GaN (P63mc) with O on 6.25% of the N sites (2.7×10²¹ cm⁻³), periodic array of neutral dopants, at the undoped r2SCAN lattice, no spin-orbit coupling | TASK on r2SCAN geometries (remark: the same calculation in HSE06 missed its lab check; the Fermi level is uncertain) | Fermi energy EF above the valence-band maximum (VBM) 4.459 eV | energy upshift ΔE of the fundamental absorption edge 1.803 eV
adsorbate-free amorphous InGaZnO4, etch step SF4(g) → F (on 1 Ga) + SF3 (on 1 O) (SF4 breaking its S-F bond), 1.16 nm² cell | r2SCAN+rVV10 (remark: one patch of a glass that a learned potential made; charges from the smooth valence density) | net Bader charge on the atoms originating from the gas, with the products adsorbed -0.21 e
a single Rh adatom on graphene, unreacted with the surface | r2SCAN+rVV10 (remark: this method missed its lab check) | E_bind vs. free atom (> 0 if bound) 1.40 eV
formation of the [MoO3(C2H4NO2)(H2O)]⁻ anion by H⁺ release from aqueous [MoO2(C2H4NO2)(OH)(H2O)], ligand, in any protonation state: glycinate | LC-ωPBE-D3(BJ)/SMD//B3LYP-D4 with no outer waters and a literature proton hydration energy (remark: the same calculation in ωB97M-V/SMD missed its lab check; the method's mean absolute error on like measurements is 4.1 log units) | dissociation constant (pKa, 25 °C) 5.3
clean GaN(0001)-2×2 with Ga adatoms, band of the symmetric stretch of H bonded to two Ga (mixed with the antisymmetric stretch of H bonded to two Ga; one mode per cell) at the reacting site after the step H2(g) → H* + H* (at an adatom and the nearest rest atom (bare Ga and bare Ga)), 1.0 nm² cell | PBEsol (remark: not checked against measurements; the product may have lower forms; rough, from few k-points) | IR intensity per cell summed over both in-plane directions 1200 km/mol
AlRu in No. 221, in shear on (123) along [-1-11], other stresses relaxed | r2SCAN | ρv² of the slowest elastic wave under 14% shear strain 72.1 GPa | ρv² of the slowest elastic wave under 17.5% shear strain 56.6 GPa
Ni2CaP2 in No. 139 | LAK (remark: not checked against measurements) | spin-summed Fermi surface area 24.9 Å⁻² | Fermi velocity averaged over the Fermi surface 5.42 ×10⁵ m/s | g(EF), electronic density of states per atom at the Fermi level 0.410 states/(eV atom)
a-SiO2 with an OH site density of 4.1 sites/nm², reaction [C5H13O2Si]* + Mo(cht)(CO)3 → [C5H13O2Si]Mo(cht)(CO)2* + CO (Mo(cht)(CO)3 = tricarbonyl(cycloheptatriene)molybdenum) at a full inhibitor layer of trimethoxy(propyl)silane (bound by Si(nPr)(OMe)3 + H* → SiC5H13O2* + CH4O; 2.8 per nm²), less one molecule per cell,, 1.45 nm² cell | optB88-vdW//r2SCAN+rVV10 (remark: not checked against measurements; from a constrained structure, not a true saddle; one patch of a glass that a learned potential made; the constraint may raise the top; the slab has a lower form) | TS energy relative to separated reactants 0.96 eV | transition-state energy relative to the adsorbed state 2.20 eV